Computed values

formula  symmetry  system  method  result
Chevrel-type NaMo6S8  -  -  r2SCAN meta-GGA  energy of formation -0.89 eV/atom
Cs5SnAs3  Pnma  -  r²SCAN+rVV10  density 4.59 g/cm³; cohesive energy 2.44 eV/atom
Sc2IrO6  P4_2/mnm  -  r2SCAN meta-GGA  free path beyond which half of the heat is carried at 300 K by the Boltzmann equation in r2SCAN 66.0 nm; share of the heat-carrying phonons' scattering that is by four-phonon collisions at 300 K by the Boltzmann equation in r2SCAN 4.1 %
NaLiC12  Pmmm  spin-orbit: if heavy  linear response in r²SCAN  electron-phonon coupling λ 0.42
Ti4GeB4N  P6_3/mmc  (10-16) facet  r2SCAN meta-GGA  work function 3.97 eV
Ti5Be2B8  P2/m  -  r2SCAN meta-GGA  volume 8.9 Å³/atom
AlSbTe3  R3m  -  HSE06+D3  net moment 0.00 μB/atom
K2Na2Sn2Sb2IBr  R3m  temperature: 600, bands: hse06, carriers: electrons, doping: 19  r²SCAN's bands fitted to HSE06's (with spin-orbit coupling)  band gap of the bands used, in HSE06 with spin-orbit coupling 1.44 eV
AgSn3  Pmmm  -  r2SCAN meta-GGA  energy of formation 0.15 eV/atom
Mg2HgTe3  I-4m2  -  r²SCAN+rVV10  theoretical band gap 1.48 eV
Cd3Ga2Si2As2P2S4  P2  gap: HSE06, wavelength: 532, thickness: 500  r²SCAN with independent particles and HSE06's gap, where absorption reaches 1 per μm  photon energy at which absorption reaches 1 per μm 2.44 eV
BaSi2  I41/amd  spin-orbit: if heavy  anisotropic Eliashberg theory in r²SCAN  superconducting temperature by anisotropic Eliashberg theory in r2SCAN, with any correction for spin-orbit coupling 0.9 K
ZnPt2Te2  R-3m  (0001) facet  r²SCAN+rVV10  surface energy 0.38 J/m2
Ag2Hg  Immm  (100) surface  r2SCAN meta-GGA  work function 4.26 eV
BiNiO4  I41md  -  r²SCAN+U  free path beyond which half of the heat is carried at 300 K by the Boltzmann equation in r2SCAN+U 35.9 nm; share of the heat-carrying phonons' scattering that is by four-phonon collisions at 300 K by the Boltzmann equation in r2SCAN+U 6.0 %
AcTaO4  I41/a  temperature: 600  Boltzmann equation in r²SCAN  mean lattice thermal conductivity in r2SCAN at 600 K 1.76 W/(m K); lattice thermal conductivity in its worst direction at 600 K by the Boltzmann equation in r2SCAN 1.66 W/(m K); ratio of the best direction's lattice thermal conductivity to the worst's at 600 K by the Boltzmann equation in r2SCAN 1.09; mean width of the phonons, as a share of their frequency, at 600 K by the Boltzmann equation in r2SCAN 5.30 %; share of the lattice thermal conductivity that is tunnelling between modes at 600 K by the Boltzmann equation in r2SCAN 25.00 %
La2TiIr4Si3  P-4m2  (100) surface  r2SCAN meta-GGA  surface energy 1.67 J/m2
Sc4Zr5  P6/mmm  -  r2SCAN meta-GGA  largest atomic moment 0.20 μB; magnetisation 0.00 T; size of the spin polarisation at Fermi level 0.00 %; lead of parallel spins over the best other order -15 meV per magnetic atom
TlPaO3  Pm-3m  (100) surface  r2SCAN meta-GGA  surface energy 0.78 J/m2
Sc5Pt2Au3Sn3Bi2  Imm2  temperature: 300, bands: hse06, carriers: holes, doping: 19  perturbation theory (r²SCAN)  electronic permittivity, as AMSET was given it 20.6
BiScSe2  R-3m  -  r²SCAN+rVV10  plasma frequency along a 4.98 eV; plasma frequency along b 4.98 eV; plasma frequency along c 0.72 eV; highest plasma frequency of any direction 4.98 eV
DyThNi3P3O  P4/nmm  -  r2SCAN meta-GGA  bulk modulus 164 GPa
chalcopyrite TlAgS2  -  temperature: 300  HSE06 hybrid DFT  lattice thermal conductivity along c at 300 K by the Boltzmann equation in HSE06 2.44 W/(m K)
Pd5CuHg3  C2/m  -  r2SCAN meta-GGA  net moment 0.00 μB/atom